Simulation summary

Task: estimate the r2SCAN+rVV10 result for BiCaO₂Cl (Cmcm).
Answer: formation energy -2.27 eV per atom

Q: What does DFT (r2SCAN) give for Mo₂CuLi₂KO₈ (P3̄)?
A: The density is 4.02 g/cm³, the energy above competing phases is 52 meV/atom and the cohesive energy is 5.04 eV/atom.